Pd2NiSn4 (R-3m, rhombohedral), (10-11) slab, 7.2 Å film / DFT (PBEsol) / work function: 4.3 eV